Simulation summary

solute W at the Σ11 (332) [1-10] symmetric tilt boundary of a bcc Mo bicrystal, substituted for Mo, areal solute concentration 1.07 atoms/nm²; LAK + Landauer transport (remark: the same calculation in r2SCAN missed its lab check on pure metals' clean boundaries; the solute hardly binds there; the solute's site lies off the boundary plane; may not be converged); ΔRA relative to the clean boundary 0.008 fΩ m²; specific resistance 0.965 fΩ m²; mean electron reflectance 52.8 %; ballistic Landauer conductance per unit area 0.5467 ×10¹⁵ S/m²
P at the Σ5 (310)[001] symmetric tilt grain boundary in fcc Cu, substituted for Cu, areal solute concentration 4.95 atoms/nm²; r2SCAN + Landauer transport (remark: this method missed its lab check on pure metals' clean boundaries; may not be converged); ΔRA relative to the clean boundary 0.34 fΩ m²; specific resistance 0.492 fΩ m²; mean electron reflectance 36.0 %; ballistic Landauer conductance per unit area 0.7317 ×10¹⁵ S/m²
sulfur incorporated on nickel sites at the Σ9 symmetric tilt GB (plane (221), rotation axis [1-10]) in CsCl-type NiAl, GB solute coverage = 4.06 atoms nm⁻²; LAK + Landauer transport (remark: the same calculation in r2SCAN missed its lab check on pure metals' clean boundaries; a lower structure may exist; the solute changed the boundary's structure; may not be converged); ΔRA relative to the clean boundary 0.46 fΩ m²; specific resistance 1.64 fΩ m²; mean electron reflectance 63.4 %; ballistic Landauer conductance per unit area 0.3869 ×10¹⁵ S/m²
hcp Ru (20-21)[1-210] symmetrical tilt grain boundary containing Ta, substituted for Ru, areal solute concentration 1.39 atoms/nm²; r2SCAN + Landauer transport (remark: this method missed its lab check on pure metals' clean boundaries; may not be converged); ΔRA relative to the clean boundary 0.077 fΩ m²; specific resistance 0.543 fΩ m²; mean electron reflectance 44.9 %; ballistic Landauer conductance per unit area 0.8269 ×10¹⁵ S/m²
sulfur incorporated on aluminum sites at the Σ9 symmetric tilt GB (plane (221), rotation axis [1-10]) in CsCl-type RuAl, GB solute coverage = 3.75 atoms nm⁻²; PBEsol + Landauer transport (remark: the same calculation in r2SCAN missed its lab check on pure metals' clean boundaries; the solute changed the boundary's structure; may not be converged); ΔRA relative to the clean boundary 0.367 fΩ m²; specific resistance 1.19 fΩ m²; mean electron reflectance 62.1 %; ballistic Landauer conductance per unit area 0.5232 ×10¹⁵ S/m²
P at the Σ5 (310)[001] symmetric tilt grain boundary in fcc Rh, interstitial solute, N/A = 4.38 nm⁻²; LAK + Landauer transport (remark: the same calculation in r2SCAN missed its lab check on pure metals' clean boundaries; the solute changed the boundary's structure; may not be converged); ΔRA relative to the clean boundary 0.032 fΩ m²; specific resistance 0.534 fΩ m²; mean electron reflectance 56.0 %; ballistic Landauer conductance per unit area 1.047 ×10¹⁵ S/m²
Mn at the Σ5 (210)[001] symmetric tilt grain boundary in fcc Ir, substituted for Ir, areal solute concentration 1.21 atoms/nm²; LDA + Landauer transport (remark: the same calculation in r2SCAN missed its lab check on pure metals' clean boundaries; what a magnetic solute adds depends strongly on the functional; may not be converged); ΔRA relative to the clean boundary 0.037 fΩ m²; specific resistance 0.480 fΩ m²; mean electron reflectance 49.9 %; ballistic Landauer conductance per unit area 1.039 ×10¹⁵ S/m²